Simulation summary

When NiHf$_{6}$Si$_{2}$ (P$\bar{6}$2m) is calculated with r²SCAN, the solar absorptance α$_{s}$ (flat surface) is 44 %, the plasmonic quality factor −ε$_{1}$/ε$_{2}$ at 633 nm is 0.03 and the reflectance R at λ = 633 nm is 56 %.

We ran r2SCAN+rVV10 on BaIn4Sn4 (I4/mmm) and found that its solar absorptance α$_{s}$ (flat surface) is 29 %, its plasmonic quality factor −ε$_{1}$/ε$_{2}$ at 633 nm is 0.30, its reflectance R at λ = 633 nm is 70 %, its daylight transmittance at a film thickness of 10 nm is 10 %, its variation of reflectance R with polarisation at 633 nm is 6 points and its middle principal plasma frequency normalised by the highest is 1.